First-principles data

compound & symmetry & functional & remark & result \\
\hline
Sc2Fe3Ir & P6_3/mmc & PBEsol & doubtful & DOS near EF (about ±0.4 eV) 0.926 states/eV per atom; maximum atom-resolved spin moment 1.387 Bohr magnetons \\
Mg4Sc6HfZr & I4/mmm & SOGGA & - & DOS near EF (about ±0.4 eV) 1.107 states/eV per atom; highest phonon frequency at q = 0 for the cell used in the calculation 260.2 1/cm \\
Mg4RhGa & I4/mcm & r2SCAN+rVV10 & - & DOS near EF (about ±0.4 eV) 0.354 states/eV per atom \\
Sc2Rh4ZnSn & R-3m & r2SCAN+rVV10 & - & DOS near EF (about ±0.4 eV) 0.281 states/eV per atom \\